First-principles data

[r2SCAN] InLa3Zn2 (#123): shear modulus μ = 23.7 GPa, E-modulus = 61.2 GPa, lateral contraction ratio ν = 0.29, density = 6.56 g/cc, bulk modulus = 49.3 GPa, universal anisotropy index A^U = 1.2
[r2SCAN+rVV10] BrCl5Cs2Pd (#107): VB1–VB2 splitting = 0.00 eV
[r2SCAN] In6IrSr (#123): real part of the dielectric function at 633 nm = 1.1, Im(ε) at 633 nm = 23
[r2SCAN] MgPt3 (#139): resistivity–mean free path product along the worst axis = 28.9 ×10⁻¹⁶ Ω m²
[r2SCAN+rVV10] C12H12Cl2GaN (#4): H–C nearest-neighbor distance = 1.08 Å, C–C nearest-neighbor distance = 1.37 Å, N–C nearest-neighbor distance = 1.47 Å, Ga–C nearest-neighbor distance = 1.94 Å, Ga–Cl nearest-neighbor distance = 2.18 Å
[r2SCAN+rVV10] CsAuBr2F (I4/mmm): electron band mass = 0.09 m_0
[HSE06] BiOSbSr4 (#63): computed band-gap energy = 1.46 eV
[r2SCAN shifted to the HSE06 gap] Cr2CsO8Y (#164): refractive index at 589 nm (E ⊥ c) = 1.92, index of refraction for c-polarized light (589 nm) = 1.94